First-principles data

the reaction Ni(dmap)2* + H* → Ni(dmap)* + Hdmap* on Ni/Si-terminated NiSi(111) (Hdmap: 1-dimethylamino-2-propanol, dmap: 1-dimethylamino-2-propoxide) was studied in rev-vdW-DF2 (remark: the saddle is only one stage's, and another may be higher; DFT didn't follow the whole path), where its Ni-O separation at the saddle point for the dissociating bond equals 1.89 angstrom, its TS O···H distance (bond formation) equals 1.53 angstrom, its imaginary frequency of the transition state (magnitude, rigid slab) equals 533 cm⁻¹, its Q$_{ads}$^TS (Bader, net) equals -0.53 e and its zero-point energy correction to the forward activation energy equals -0.09 eV.
Within r2SCAN meta-GGA, an O atom (bonded to 1 In and 3 Ga; to 3 Ga without the defect; 2.43 Å from the defect) at an O vacancy holding one H (charge -1; as H on metal; the missing O was bonded to 4 Ga; nearest metals Ga at 1.7 Å, Ga at 2.0 Å, Ga at 2.2 Å, Ga at 2.2 Å and Ga at 3.3 Å) in indium gallium oxide (amorphous, 1 In per 2 Ga) (remark: such values missed their lab check; a learned potential made the glass; it may ionize in a larger cell; metals trap two of the electrons, and in HSE06 such forms are almost never as stable as charge +1) is found to have a ¹⁷O quadrupole coupling constant (C_Q) of 4.33 MHz and a quadrupolar asymmetry parameter η$_{Q}$ of 0.80.